Simulation summary

ωB97M-V/C-PCM//B3LYP-D4 gives the aqueous cleavage of the In-O bond of [In(OH)3-OSi(OH)3]⁻ (a cluster model of a silicate of In) by H3PO4 (3 further explicit waters, etchant at 1 mol/L, an alternative to the lowest path found, a path on which the metal first binds the new group) (remark: this method missed its lab check; a structure keeps a stray imaginary mode; the metal has fewer neighbors than in many solids, so may react far more easily than its film; the metal may hold too few waters; ωB97M-V's barriers on metals are below measured ones; forms with a further bridge, which can be much lower, were left out) an overall free-energy barrier ΔG‡ (25 °C, largest climb from the reactants or any earlier minimum) of 46.1 kJ/mol.
HSE06 hybrid DFT gives interstitial Ag (Ag$_{\mathrm{i}}$) in rhombohedral NbLiO$_{3}$ (space group R3c) (remark: a lower state may be missing; a less sure level; less sure for a partly filled d or f shell; an unsure finite-size correction; a charge may not be stable; the host's gap is unsure; this method missed its lab check) a (+4/+5) defect level above the top of the valence band of 0.95 eV and a (+4/+5) defect level below the bottom of the conduction band of 4.18 eV.
PBEsol ΔSCF on r2SCAN+rVV10 geometries predicts that a Cl atom (bonded to Mo) of intact adsorbed MoO2Cl2 on clean wurtzite ZnO(10$\bar{1}$0) (coverage 0.75 per nm²) (remark: not checked against measurements; partly dissociated, with a bond stretched by over 18%; at best metastable, as a reacted form is lower; less sure, as electrons probably drifted into a level that the hole pulls down) has a Cl 2p3/2 XPS chemical shift referenced to the Cl atom bonded to Mo in the free MoO$_{2}$Cl$_{2}$ molecule of -2.35 eV.
G0W0@ωB97X-D3(BJ)//ωB97X-D3(BJ) gives gaseous SiHClBr (name: bromochlorosilyl radical) (remark: not checked against measurements) a vertical ionization energy from occupied level 7 (counted from the HOMO, degenerate levels as one) of 13.8 eV, a vertical ionization energy from occupied level 8 (counted from the HOMO, degenerate levels as one) of 14.1 eV, a vertical ionization energy from occupied level 9 (counted from the HOMO, degenerate levels as one) of 14.4 eV, a vertical ionization energy from occupied level 10 (counted from the HOMO, degenerate levels as one) of 17.4 eV, a vertical ionization energy from occupied level 11 (counted from the HOMO, degenerate levels as one) of 17.9 eV and a vertical ionization energy from occupied level 12 (counted from the HOMO, degenerate levels as one) of 24.6 eV.
HSE06 hybrid DFT gives the Ga-Mg pair (GaAl–MgAl) in AlN (charge 0, spin 1/2, about Cs symmetry, nucleus: Mg with 4 N at 1.99 to 2.24 Å, part of the defect, 2.24 Å from the atom with the most spin) an e²qQ/h for ²⁵Mg of 22.5 MHz, an asymmetry parameter of the electric-field-gradient (EFG) tensor of 0.03, an atomic spin population (Voronoi partitioning) of 0.022 electrons, a site-projected net spin of s character (PAW sphere) of -0.004 electrons, a N$_{p}$↑ − N$_{p}$↓ in the atom's PAW sphere of 0.006 electrons and an integrated d spin density inside the atomic PAW sphere of 0.005 electrons.
HSE06 (partly with r2SCAN force constants) + T-matrix and Boltzmann transport predicts that an As-for-O substitution (AsO) in GaInZnO$_{4}$ (space group R3m) (ordered model, (1 Ga + 3 Zn)-coordinated O site, charge -1, no free-carrier scattering, 1e20 defects/cm³, averaged over directions) (remark: the same calculation in r2SCAN missed its lab check on dopants that give free carriers; the defect's scattering is probably a little low; the change in the bonds probably reaches beyond the atoms calculated; the real, disordered material conducts heat much less well; probably a little high, from the phonon mesh) has a drop in κ$_{lat}$ at T = 300 K of 30 % and an increase in inverse thermal conductivity at 300 K of 17 m K/kW.
RPBE//r2SCAN+rVV10 gives the reaction GaCH3(g) + H* → GaH(CH3)* (insertion in a surface bond) at a surface Si atom on H-covered Si(111) (1.15 nm² cell) (remark: not checked against measurements) a precursor-state adsorption energy before reaction (negative = bound) of 0.26 eV and a reaction energy ΔE, separated reactants → product of -0.66 eV.
RPBE on r2SCAN geometries predicts that a Na-for-Au substitution (NaAu) in Al$_{2}$Au (space group Fm$\bar{3}$m) (remark: not checked against measurements) has a dissolution energy of Na with elemental bulk Na and Au as reference states of 4.25 eV.
TASK predicts that the Si dangling bond with one O and two C back-bonds close to the interface between a SiO$_{2}$ overlayer and 3C-SiC(001) (0.8 Å into the 3C-SiC from interface 1) (remark: one site in one model; shallow levels aren't counted) has a stable charge with the Fermi level at the VBM of 3C-SiC of 1 e and a stable charge with the Fermi level at the CBM of 3C-SiC of 0.00 e.
PBEsol on HSE06 geometries predicts that a Tc-for-Si substitution (TcSi) in β-Si$_{3}$N$_{4}$ (space group P6$_{3}$/m) (charge +1, spin 1, about Cs symmetry, nucleus: Si with 4 N at 1.71 to 1.75 Å, 3.13 Å from the atom with the most spin) (remark: the isotropic part lacks core polarization) has a ²⁹Si a$_{iso}$ of -7.86 MHz and an axial spin-dipolar term b of the ²⁹Si A-tensor (A∥ = a$_{iso}$ + 2b) of -1.11 MHz.
HSE06 ΔSCF gives an O atom (bonded to 1 Al at 1.77 Å, 1 Ga at 1.94 Å and 1 In at 2.19 Å; 2.3 Å from the defect's centre; 0.2 Å into the amorphous InGaZnO4 from the interface) at an O vacancy (charge 0; 0.2 Å into the amorphous InGaZnO4 from the interface) in a stack of a-Al$_{2}$O$_{3}$ on a-InGaZnO$_{4}$ (remark: atoms' shifts narrowly missed their lab check; one small model of the interface) a defect-induced shift in the O 1s binding energy of the same atom of -0.14 eV.
r2SCAN+rVV10 gives a Ti atom (bonded to 4 Br, and to Co and 3 Si of the surface) of intact adsorbed TiBr4 on uncovered (111) face of CoSi$_{2}$ with a terminal silicon–cobalt–silicon trilayer (coverage 0.91 per nm²) (remark: partly dissociated, with a bond stretched by over 18%; at best metastable, as a reacted form is lower) a smallest bond length d(Ti–Br) of 2.36 Å, a Ti-Br bond length (max) of 2.89 Å, a Ti(adsorbate)-Co(surface) bond distance of 2.38 Å, a distance from Ti to the nearest surface Si atom of 2.87 Å, a maximum Ti–Si bond distance to the substrate of 3.04 Å and a z − z(top heavy atom of the adsorbate-free surface) of 1.9 Å.